Relaxed structures from a DFT study of the In vacancy at the P core of the 30° Shockley partial in InP (F-43m)

They can include metastable forms and reference structures, such as a clean host or a free molecule. Learned potentials proposed many of the starting structures, and made any amorphous part.

The defect in the dipole's cell (In287P288, charge -1), relaxed in r2SCAN:
575
Lattice="22.3452 -20.4671 0.9988 21.172 20.4671 -0.9253 0 0 16.707" pbc="T T T"
P 13.004 9.797 -0.405
In 27.538 7.206 -0.256
P 27.503 9.761 -0.257
In 15.432 10.633 -0.273
In 29.899 10.632 -0.346
P 17.875 6.379 -0.227
P 25.129 6.363 -0.195
In 20.295 7.221 -0.191
P 20.28 9.779 -0.205
In 22.695 10.629 -0.2
P 15.473 13.196 -0.246
P 22.714 13.189 -0.158
In 17.899 14.044 -0.167
In 25.126 14.043 -0.192
In 25.2 3.808 -0.134
P 17.988 16.602 -0.071
P 25.191 16.605 -0.104
In 22.908 0.407 0.021
In 20.419 17.466 -0.045
In 15.723 0.435 0.064
In 27.986 -2.981 0.233
P 13.338 -0.46 0.182
In 13.482 -3.021 0.273
P 30.526 -7.22 0.39
P 32.978 -3.735 0.369
In 11.147 -6.549 0.471
In 32.948 -6.315 0.483
P 11.159 -4.026 0.454
P 8.717 -7.296 0.612
In 6.444 -3.051 0.701
In 35.423 -2.924 0.85
P 7.056 -0.543 0.88
P 43.015 -0.445 1.121
P 9.395 -0.67 1.225
In 4.441 0.448 1.188
In 40.613 0.426 1.173
P 35.631 -0.393 1.282
P 4.54 2.993 1.29
P 6.954 6.338 1.447
In 7.027 3.737 1.503
In 35.932 3.883 1.517
P 35.969 6.435 1.554
In 9.357 7.223 1.629
P 11.775 2.997 1.74
P 33.525 3.122 1.689
In 31.139 7.277 1.699
P 31.121 9.822 1.725
In 11.794 10.684 1.665
In 14.229 3.809 1.849
P 14.217 6.375 1.764
P 28.754 6.377 1.827
P 16.647 9.78 1.825
In 26.297 10.608 1.839
In 28.817 3.817 1.888
P 21.505 6.366 1.904
In 16.643 7.217 1.851
In 23.919 7.21 1.894
P 23.889 9.765 1.885
In 19.067 10.628 1.883
P 19.098 13.188 1.924
P 26.287 13.157 1.885
In 21.516 14.044 1.942
P 31.263 -0.452 1.978
P 19.15 2.969 1.952
P 26.414 2.963 1.957
In 21.568 3.811 1.968
P 21.599 16.601 2.035
In 24.022 17.462 2.021
P 24.152 -0.445 2.106
In 19.29 0.42 2.125
In 26.557 0.409 2.07
In 11.874 0.484 2.084
P 16.879 -0.431 2.176
P 19.56 -17.481 2.3
In 21.977 -16.632 2.263
P 22.021 -14.07 2.34
P 19.571 -7.239 2.348
In 21.985 -6.397 2.335
P 21.91 -3.841 2.255
In 17.058 -2.984 2.282
In 24.326 -2.996 2.266
In 33.513 0.655 2.331
In 17.201 -13.195 2.395
In 24.443 -13.228 2.361
P 24.449 -10.662 2.376
P 17.196 -10.639 2.417
In 19.606 -9.796 2.372
In 26.87 -9.811 2.422
P 26.852 -7.248 2.384
In 14.726 -6.396 2.429
P 14.66 -3.839 2.379
P 29.227 -3.834 2.355
In 9.788 -3.075 2.383
In 31.65 -2.949 2.393
In 29.274 -6.392 2.459
P 31.728 -10.666 2.56
In 12.36 -9.816 2.554
P 12.333 -7.264 2.588
P 34.166 -7.207 2.599
In 7.51 -6.456 2.717
In 36.603 -6.393 2.829
P 7.463 -3.925 2.834
P 36.67 -3.833 2.92
In 39.121 -3.005 3.02
P 3.096 -0.456 3.146
P 39.393 -0.456 3.236
In 0.689 0.43 3.154
In 36.997 0.374 3.35
P 8.16 2.692 3.527
P 37.112 2.959 3.568
P 10.589 6.366 3.739
In 34.77 7.267 3.658
In 10.422 3.786 3.784
In 32.378 3.979 3.804
P 32.341 6.507 3.791
In 12.995 7.235 3.839
P 13.01 9.809 3.773
In 29.916 10.645 3.827
In 27.545 7.225 3.917
P 27.514 9.779 3.918
In 15.432 10.648 3.903
P 15.462 13.21 3.93
P 15.474 2.971 3.966
P 30.03 2.964 3.963
In 17.909 3.805 4.023
In 25.201 3.813 4.037
P 17.865 6.364 3.951
P 25.138 6.369 3.979
In 20.286 7.212 3.987
P 20.275 9.771 3.972
In 22.69 10.625 3.978
P 22.711 13.183 4.021
In 17.888 14.049 4.012
In 25.121 14.051 3.989
In 30.116 0.385 4.106
P 22.794 2.964 4.061
P 17.961 16.606 4.114
P 25.196 16.6 4.09
In 20.387 17.47 4.128
P 27.722 -0.452 4.195
P 20.543 -0.441 4.194
In 15.52 0.421 4.185
In 22.943 0.412 4.183
P 23.181 -17.479 4.344
In 20.693 -2.993 4.334
P 13.033 -0.42 4.267
In 25.622 -16.653 4.384
In 18.335 -16.632 4.395
P 25.657 -14.079 4.443
In 20.806 -13.216 4.431
P 23.202 -7.247 4.43
In 18.361 -6.395 4.436
P 18.288 -3.84 4.36
P 25.553 -3.847 4.374
In 13.387 -2.967 4.424
In 27.975 -2.994 4.418
P 18.395 -14.067 4.469
In 28.085 -13.221 4.509
P 20.813 -10.653 4.457
P 28.094 -10.649 4.52
In 15.992 -9.797 4.514
In 23.23 -9.808 4.457
P 15.957 -7.244 4.497
In 25.622 -6.404 4.46
P 32.992 -3.722 4.543
P 13.593 -10.656 4.606
In 30.517 -9.787 4.631
P 30.531 -7.212 4.567
In 11.075 -6.329 4.633
P 10.971 -3.733 4.596
In 32.953 -6.306 4.659
P 8.717 -7.275 4.789
P 6.787 -0.326 4.833
In 35.463 -2.966 5.02
In 6.387 -2.826 4.961
In 33.597 0.647 5.129
In 4.401 0.397 5.235
P 42.933 -0.437 5.278
In 40.534 0.426 5.363
In 6.954 3.834 5.434
P 35.849 -0.467 5.483
P 4.488 2.98 5.465
P 6.931 6.403 5.616
In 35.958 3.889 5.672
P 35.979 6.439 5.731
In 9.353 7.234 5.791
In 11.793 10.687 5.841
P 11.808 2.914 5.909
P 33.569 3.098 5.859
P 14.22 6.368 5.947
In 31.136 7.285 5.899
P 31.122 9.827 5.905
In 14.225 3.801 6.037
In 28.806 3.823 6.031
P 28.75 6.381 5.999
In 16.643 7.216 6.028
P 16.643 9.778 5.999
In 26.302 10.61 6.016
P 19.16 2.97 6.12
P 26.406 2.965 6.13
In 21.576 3.811 6.141
P 21.511 6.366 6.078
In 23.924 7.211 6.067
P 23.893 9.765 6.061
In 19.064 10.624 6.058
P 19.091 13.183 6.096
P 26.291 13.16 6.063
In 21.505 14.043 6.11
P 16.887 -0.431 6.229
P 31.466 -0.381 6.181
In 19.297 0.418 6.242
P 21.567 16.599 6.205
In 23.974 17.482 6.165
P 24.127 -0.448 6.295
In 26.522 0.411 6.27
In 21.95 -16.624 6.431
P 21.907 -3.841 6.437
In 17.053 -2.982 6.423
In 24.321 -2.998 6.446
P 19.533 -17.48 6.474
P 22.013 -14.062 6.513
In 24.435 -13.214 6.521
P 24.448 -10.649 6.548
In 19.609 -9.795 6.549
P 19.571 -7.238 6.528
In 21.984 -6.397 6.513
P 14.658 -3.843 6.477
P 29.254 -3.81 6.53
In 12.016 0.42 6.519
In 17.209 -13.192 6.569
P 17.199 -10.636 6.597
In 26.871 -9.799 6.598
P 26.861 -7.235 6.561
In 14.73 -6.4 6.575
In 29.286 -6.373 6.636
In 31.681 -2.905 6.57
P 31.726 -10.658 6.742
In 12.363 -9.819 6.681
P 12.334 -7.268 6.654
P 34.163 -7.205 6.778
In 7.51 -6.44 6.888
In 9.889 -3.08 6.861
In 36.598 -6.395 7.019
P 7.501 -3.903 6.976
P 36.655 -3.838 7.128
In 7.59 0.413 7.121
In 39.097 -2.989 7.208
P 2.988 -0.427 7.228
In 0.613 0.441 7.299
P 39.333 -0.436 7.455
In 36.937 0.453 7.602
P 8.07 2.939 7.603
P 9.872 -0.617 7.705
P 37.108 3.01 7.758
In 34.762 7.272 7.83
In 10.519 3.733 7.933
P 10.562 6.324 7.906
P 12.999 9.794 7.949
In 32.367 3.889 7.953
P 32.354 6.442 7.956
In 12.976 7.218 8.009
In 29.9 10.634 8.001
P 15.535 2.98 8.135
P 29.995 2.995 8.129
P 17.884 6.387 8.126
In 27.54 7.207 8.097
P 20.278 9.779 8.149
P 27.506 9.762 8.095
In 15.426 10.632 8.079
P 15.464 13.194 8.107
In 30.17 0.448 8.213
P 22.792 2.961 8.241
In 17.945 3.834 8.195
In 25.201 3.809 8.217
P 25.131 6.364 8.158
In 20.302 7.223 8.162
In 22.691 10.625 8.152
P 22.694 13.18 8.194
In 17.887 14.043 8.185
In 25.1 14.035 8.156
P 25.125 16.586 8.243
P 27.77 -0.435 8.345
P 17.962 16.6 8.283
In 20.384 17.471 8.306
P 13.48 -0.474 8.429
P 20.494 -0.434 8.369
In 15.816 0.443 8.361
In 22.906 0.407 8.366
P 23.146 -17.47 8.516
In 25.579 -16.615 8.509
P 18.265 -3.831 8.526
P 25.562 -3.836 8.549
In 20.675 -2.987 8.507
In 18.341 -16.619 8.579
P 18.397 -14.057 8.649
P 25.633 -14.053 8.618
In 20.807 -13.208 8.608
P 20.815 -10.647 8.636
In 23.232 -9.802 8.634
P 23.206 -7.241 8.608
In 18.348 -6.389 8.61
In 25.625 -6.394 8.635
In 13.518 -3.026 8.604
In 27.986 -2.979 8.587
In 28.059 -13.208 8.683
P 28.087 -10.64 8.703
In 15.979 -9.795 8.689
P 15.94 -7.237 8.667
P 30.527 -7.212 8.748
P 32.981 -3.731 8.725
P 13.571 -10.638 8.773
In 30.513 -9.786 8.81
In 11.161 -6.569 8.803
In 32.95 -6.311 8.839
P 11.205 -4.056 8.777
P 8.726 -7.295 8.95
In 6.342 -2.999 9.073
In 35.429 -2.922 9.207
P 6.384 -0.442 9.199
In 4.057 0.46 9.377
P 42.955 -0.439 9.472
In 40.569 0.426 9.532
P 35.651 -0.392 9.645
P 4.405 3 9.622
In 6.859 3.832 9.659
P 6.915 6.394 9.788
P 9.959 -0.644 9.943
In 35.936 3.883 9.872
P 35.97 6.437 9.907
P 33.529 3.12 10.044
In 9.352 7.21 9.967
In 31.141 7.268 10.048
In 11.79 10.679 10.018
P 11.877 2.928 10.061
P 14.233 6.386 10.114
P 31.127 9.811 10.067
In 14.283 3.827 10.192
In 28.816 3.814 10.241
P 28.754 6.373 10.179
In 16.655 7.228 10.204
In 23.926 7.216 10.247
P 16.647 9.787 10.178
P 23.896 9.771 10.237
In 19.067 10.631 10.235
In 26.305 10.616 10.19
P 26.299 13.17 10.226
P 31.27 -0.448 10.333
P 19.166 2.974 10.303
P 26.412 2.963 10.311
In 21.579 3.817 10.321
P 21.513 6.372 10.258
P 19.089 13.189 10.276
In 21.503 14.042 10.291
In 12.222 0.414 10.444
In 26.55 0.408 10.424
P 21.563 16.599 10.389
In 23.974 17.464 10.354
P 16.92 -0.428 10.51
P 24.141 -0.444 10.46
In 19.32 0.423 10.473
In 21.941 -16.616 10.61
P 21.902 -3.837 10.607
In 17.083 -2.981 10.627
In 24.32 -2.995 10.619
P 19.532 -17.48 10.655
P 22.005 -14.057 10.696
In 17.204 -13.194 10.75
In 24.422 -13.207 10.705
P 24.44 -10.646 10.731
In 19.606 -9.795 10.727
P 19.566 -7.235 10.701
P 26.848 -7.236 10.74
In 21.982 -6.395 10.689
P 14.694 -3.853 10.713
P 29.227 -3.829 10.71
In 31.651 -2.947 10.749
In 33.525 0.653 10.689
P 17.194 -10.636 10.771
In 26.86 -9.796 10.778
In 14.744 -6.409 10.772
In 29.273 -6.386 10.815
In 9.945 -3.116 10.761
P 31.723 -10.677 10.916
In 12.372 -9.843 10.895
P 12.357 -7.297 10.912
P 34.164 -7.211 10.955
In 7.528 -6.451 11.048
P 7.553 -3.903 11.102
In 7.824 0.447 11.088
In 36.601 -6.395 11.186
P 36.669 -3.834 11.28
In 39.12 -3.003 11.385
P 2.958 -0.446 11.483
In 0.583 0.435 11.531
P 39.409 -0.456 11.626
In 37.01 0.374 11.724
P 8.128 2.932 11.743
P 37.111 2.96 11.928
In 34.772 7.265 12.014
In 10.58 3.728 12.089
P 10.577 6.316 12.079
P 32.342 6.507 12.145
P 13.003 9.794 12.126
In 32.379 3.978 12.158
In 12.991 7.218 12.184
In 29.92 10.625 12.168
P 15.51 2.971 12.318
P 30.031 2.964 12.317
P 17.876 6.374 12.304
P 25.138 6.368 12.333
In 20.295 7.219 12.34
In 27.545 7.221 12.269
P 20.279 9.777 12.324
P 27.514 9.775 12.269
In 15.428 10.641 12.257
In 22.693 10.627 12.329
P 15.462 13.206 12.287
In 25.121 14.04 12.329
P 22.793 2.964 12.419
In 17.934 3.816 12.377
In 25.199 3.812 12.393
P 22.711 13.186 12.367
In 17.89 14.048 12.37
P 25.187 16.601 12.41
P 27.72 -0.45 12.548
In 22.937 0.411 12.544
In 30.116 0.385 12.458
P 17.969 16.607 12.478
In 20.396 17.474 12.498
P 20.534 -0.437 12.566
In 15.643 0.425 12.566
P 23.134 -17.473 12.697
In 25.555 -16.609 12.707
P 18.288 -3.835 12.722
P 25.548 -3.845 12.729
In 20.693 -2.99 12.693
P 13.216 -0.449 12.659
In 18.333 -16.631 12.76
P 18.392 -14.065 12.83
P 25.628 -14.051 12.8
In 20.804 -13.215 12.796
P 20.809 -10.651 12.817
In 23.226 -9.807 12.82
P 23.197 -7.246 12.788
In 18.36 -6.392 12.794
In 25.618 -6.402 12.819
In 13.471 -3 12.784
In 27.971 -2.992 12.772
In 28.052 -13.201 12.862
P 28.086 -10.637 12.875
In 15.992 -9.796 12.872
P 15.955 -7.241 12.858
P 30.53 -7.213 12.921
P 11.076 -3.838 12.934
P 32.993 -3.723 12.898
P 13.593 -10.657 12.966
In 30.515 -9.788 12.983
In 11.117 -6.414 12.973
In 32.952 -6.307 13.014
P 8.732 -7.296 13.116
In 6.428 -3.018 13.226
P 6.687 -0.454 13.231
In 35.464 -2.967 13.378
In 4.286 0.431 13.497
In 33.599 0.647 13.488
P 42.978 -0.438 13.722
P 35.85 -0.469 13.847
In 40.564 0.421 13.763
P 4.456 2.984 13.773
In 6.889 3.839 13.833
P 6.931 6.398 13.945
In 35.958 3.892 14.033
P 35.977 6.442 14.092
In 9.362 7.219 14.137
P 33.568 3.1 14.215
In 11.792 10.681 14.193
P 11.83 2.894 14.264
P 14.22 6.367 14.296
In 31.134 7.286 14.252
P 31.119 9.829 14.26
In 14.252 3.801 14.378
In 28.805 3.823 14.384
P 21.508 6.365 14.434
P 28.749 6.381 14.353
In 16.646 7.219 14.379
In 23.921 7.207 14.422
P 16.648 9.782 14.352
P 23.888 9.762 14.414
In 19.07 10.631 14.411
In 26.296 10.598 14.368
P 26.284 13.148 14.408
P 19.108 13.192 14.45
P 31.466 -0.381 14.534
P 19.157 2.969 14.484
P 26.405 2.964 14.485
In 21.574 3.809 14.5
In 21.526 14.053 14.466
In 24.042 17.486 14.53
In 19.296 0.417 14.632
In 26.52 0.41 14.624
P 21.619 16.615 14.559
P 16.883 -0.431 14.66
P 24.125 -0.448 14.653
P 19.539 -17.482 14.839
In 21.956 -16.631 14.807
P 21.904 -3.84 14.796
In 17.066 -2.984 14.799
In 24.319 -2.998 14.803
In 12.093 0.394 14.827
P 22.013 -14.068 14.88
In 17.207 -13.19 14.929
In 24.433 -13.219 14.902
P 24.448 -10.655 14.912
In 19.606 -9.794 14.909
P 19.567 -7.236 14.888
P 26.86 -7.24 14.917
In 14.733 -6.404 14.946
In 21.981 -6.397 14.872
P 14.671 -3.845 14.876
P 29.251 -3.812 14.881
In 31.678 -2.905 14.923
P 17.195 -10.634 14.958
In 12.364 -9.826 15.049
In 26.871 -9.806 14.965
P 12.339 -7.276 15.04
In 29.284 -6.375 14.989
P 31.725 -10.672 15.087
P 34.163 -7.211 15.131
In 9.918 -3.207 15.121
In 7.519 -6.514 15.224
P 7.526 -3.982 15.285
In 7.714 0.495 15.347
In 36.599 -6.398 15.374
P 36.659 -3.841 15.485
In 39.103 -2.993 15.569
P 9.9 -0.724 15.743
P 3.252 -0.433 15.693
In 0.782 0.415 15.718
P 39.337 -0.441 15.83
P 8.077 2.972 15.943
In 36.941 0.454 15.964
P 37.113 3.009 16.116
In 34.757 7.278 16.191
In 10.529 3.761 16.267
In 32.364 3.894 16.307
P 10.563 6.342 16.256
P 32.349 6.448 16.312
In 12.982 7.222 16.362
P 15.503 2.973 16.503
P 29.994 2.996 16.483
In 30.169 0.448 16.564
P 22.79 2.96 16.599
In 17.925 3.824 16.554
P 20.497 -0.437 16.744
P 27.771 -0.436 16.696
P 23.199 -17.487 16.876
In 25.634 -16.654 16.903
In 18.348 -16.621 16.941
P 18.266 -3.832 16.901
P 25.564 -3.839 16.903
In 20.676 -2.989 16.871
P 18.398 -14.059 17.006
P 25.659 -14.086 16.981
In 20.809 -13.212 16.972
P 20.817 -10.65 16.992
In 15.975 -9.793 17.05
In 23.233 -9.806 16.996
P 15.937 -7.235 17.039
P 23.208 -7.245 16.963
In 18.346 -6.39 16.972
In 25.627 -6.397 16.991
In 28.089 -13.249 17.065
P 28.096 -10.671 17.056
P 13.566 -10.632 17.145
In 30.514 -9.795 17.16
